Formula; Symmetry; Case; Theory; Remark; Result; experiment
B2NP; P3m1; -; LAK; -; density of states within about 0.4 eV of the Fermi energy 0.021 states/eV per atom; -
PbTa2O6; Pnma; +0.8% strain applied along the [001] axis; PBEsol; doubtful; hole conductivity effective mass (directional harmonic mean) 0.925 mₑ; -
SnSi7; Cm; -; r²SCAN; -; "minimum distance from Sn to its nearest neighbors 2.511 Å; maximum distance from Sn to its first-shell neighbors 2.552 Å"; -
SiSn; P-3m1; -; GFN1-xTB (tight binding); -; V/N 26.4 Å³/atom; -
GeS; -; sheet; HSE06; -; ionization potential (IP) 5.52 eV; -
NbSiC2; P63mc; -; optB88-vdW; -; B_0 187 GPa; -
ScPb2PS6; Fm-3m; pressure: 8 GPa; MACE-MPA-0 (machine-learned potential); -; V/N 19.5 Å³/atom; -
SnPb2O6; C2/m; -; LDA; doubtful: it includes the strain energy of another functional's geometry; E_form -1.33 eV atom⁻¹; -
Ga2BP3; P3m1; -; PET-OMAD-S (machine-learned potential); -; B_0 98 GPa; -
Ba2InVO6; P4/mmm; -; WC; doubtful: it includes the strain energy of another functional's geometry; E_form -2.52 eV atom⁻¹; -
SbBN2; C2/m; -2.4% biaxial strain in the (100) plane; rVV10; -; V/N 13.7 Å³/atom; -
fluorite TiO2; Fm-3m; -; LDA; -; E_form -3.22 eV atom⁻¹; TiO2 (phase not stated): formation enthalpy = -944.7 kJ/mol (298 K)